rev-vdW-DF2 predicts that CHD* on Ir(211) (chd: 1,3-cyclohexadiene) has a shortest bond from adsorbate C to surface Ir of 2.17 Å and a longest C-C bond length within the adsorbate of 1.53 Å.